Task: estimate the r2SCAN on r2SCAN+rVV10 geometries result for a surface Hf atom (bonded to 3 O and 4 F, and to F of the adsorbate; 2.0 Å below the adsorbate-free surface's top heavy atom) beside reacted SF4 (split into F3S (with no bond to the surface) and F (on Hf)) on fluorinated (1̄11) surface of monoclinic HfO₂ with 18.3 F atoms per nm² (at a coverage of 0.76/nm²) (remark: the surface is metastable, as it has a lower form; other products may be lower).
Answer: Bader charge of Hf (ground state) 2.75 e and Bader charge of Hf (with the core hole, counting its charge) 2.94 e